Simulation summary

the reaction RuCp2* → Ru(Cp)* + (Cp)* on Ru(10-15) by harmonic transition-state theory on rev-vdW-DF2 (remark: this method missed its lab check on barriers; DFT didn't follow the whole path) => log10 of the forward rate constant in s⁻¹ (200 °C) 11.4, log10 of the forward rate constant in s⁻¹ (300 °C) 11.5, log10 of the forward rate constant in s⁻¹ (400 °C) 11.6, log10 of the backward rate constant in s⁻¹ (300 °C, per site at unit coverages) -3.1, log10 of the reaction probability per collision from the gas (300 °C) 0.0
the reaction MoCp2Cl2* + Si(CH3)3* → MoCp2Cl* + SiCl(CH3)3* on Mo(110) by harmonic transition-state theory on rev-vdW-DF2 (remark: this method missed its lab check on barriers; the barrier may be far too high, as the path may not begin at the reactant's lowest pose) => log10 of the forward rate constant in s⁻¹ (200 °C, per site at unit coverages) -17.3, log10 of the forward rate constant in s⁻¹ (300 °C, per site at unit coverages) -11.9, log10 of the forward rate constant in s⁻¹ (400 °C, per site at unit coverages) -8.1, log10 of the backward rate constant in s⁻¹ (300 °C, per site at unit coverages) -27.4